DFT results

[PBEsol] Rh3NiGa2 [P-3m1], +2.25% shear strain between [0001] and [11-20]: lowest q = 0 optical phonon frequency ν_opt (minus sign if imaginary) = 102.0 cm⁻¹